compound  symmetry  system  method  result
Na2 O1 Sb2 Ti2  I4/mmm  (110)-plane biaxial strain: +3.6%  r2SCAN  D(E) averaged from about 0.2 eV below to about 0.2 eV above EF 0.355 states/eV per atom; spin polarisation in the vicinity of the Fermi level 3.34 %; maximum site-projected spin moment 0.370 μ_B
TiTaN2  P-6m2  at 4 GPa  LDA  volume 9.6 Å3/atom